Simulation summary

PBE+U predicts that orthorhombic Ba2CaMn3O6 (Fmmm, no. 69) has a heat of formation of -2.4 eV atom⁻¹.
vdW-DF-C09 predicts that CoAgSi2 (Pmn21) (at 3 GPa) has a DOS within ~0.2 eV of EF of 0.409 states/eV per atom.
DFT (r2SCAN) gives rhombohedral AgScF4 (R-3m, no. 166) (constrained to the NaScF4 lattice) a me* of 0.59 m0.
r2SCAN+rVV10 gives hexagonal SnMoSe4 (P-6m2, no. 187) (under 6 GPa pressure) a total DOS at the Fermi energy of 0.283 states/eV per atom.
DFT (LDA) predicts that Nb2O5 (I4/mmm) has a heat of formation of -2.9 eV atom⁻¹. In the lab, Nb2O5 (phase not stated) shows a formation enthalpy of -462.96 kcal/mol (298 K).
DFT-PBEsol predicts that monoclinic GeSi2N4 (Pm, no. 6) (under 1.5 GPa pressure) has a longest Si bond length in the first coordination shell of 1.769 Å and a change in cell volume of -0.660 %.
DFT (r2SCAN) predicts that WMoN2 (Pmm2) (-0.75% uniaxial strain along [100]) has a longest W bond length in the first coordination shell of 2.189 Å and an avg. transverse strain εT of 0.179 %.
WC predicts that hexagonal HfZr5N6 (P-6m2, no. 187) (remark: doubtful: it includes the strain energy of another functional's geometry) has a heat of formation of -1.9 eV atom⁻¹.